An In atom (bonded to 6 O at 2.09 to 2.23 Å) in am-InGaZnO4 (pristine, quenched model 6) was studied in DFT (r2SCAN) (remark: such values missed their lab check, which had only other elements; a learned potential made the glass), where its indium-115 quadrupolar coupling C_Q equals 139 MHz and its quadrupolar asymmetry parameter ηQ equals 0.36.